Calculated properties

| formula | space group | functional | avg. NN distance at the Ni site (12 neighbors) [angstrom] |
|---|---|---|---|
| NiIr2Cu21 | P2/m | DFT-r2SCAN | 2.553 |